Computed values

LiAsF6 (R-3) was studied in r²SCAN+rVV10, where its formation energy from the elements equals -2.63 eV/atom.

Within r²SCAN+rVV10, CoPtGa2Te6 (P21/m) is found to have a formation energy from the elements of -0.33 eV/atom.

Within DFT-r2SCAN, GaZrO4 (P1, no. 1) is found to have a formation energy from the elements of -2.65 eV/atom.

Within r²SCAN+rVV10, CuAl2SbO6 (C2/m, no. 12) is found to have a formation energy from the elements of -2.28 eV/atom.

V2MoO5 (C2/c) was studied in DFT-HSE06, where its formation energy from the elements equals -2.40 eV/atom.

Within r²SCAN+rVV10, HfP2Se7 (Fmmm, no. 69) is found to have a formation energy from the elements of -0.26 eV/atom.

GaGeBi2 (P3m1, no. 156) was studied in r²SCAN+rVV10, where its formation energy from the elements equals 0.06 eV/atom.

Within DFT-HSE06, Be15Al4O21 (P31m) is found to have a formation energy from the elements of -2.82 eV/atom.